With DFT-r2SCAN, we obtain for rhombohedral Ca8PdAu4 (No. 166) a formation energy from the elements of -0.6 eV/atom.
With DFT-r2SCAN, we obtain for KNi4P2 (Cmmm) a formation energy from the elements of -0.4 eV/atom.
With r2SCAN+rVV10, we obtain for tetragonal Ti4NbIn3 (No. 123) a formation energy from the elements of -0.3 eV/atom.
Calculations on monoclinic Pr2W3O12 (No. 15) with DFT-HSE06 yield a formation energy from the elements of -2.7 eV/atom.
Experiment gives RbSH (R-3m) a formation enthalpy of -0.902 eV/atom (298 K). Calculations on monoclinic rubidium hydrogen sulfide (No. 11) with r2SCAN+rVV10 yield a formation energy from the elements of -0.9 eV/atom.
Calculations on rhombohedral Ho2SBr2 (No. 166) with rev-vdW-DF2 yield a formation energy from the elements of -1.9 eV/atom.
Calculations on rhombohedral ZnMnF6 (No. 148) with r2SCAN+U yield a formation energy from the elements of -2.6 eV/atom.
Calculations on CaHfBr6 (P-31m) with PBE0 yield a formation energy from the elements of -1.8 eV/atom.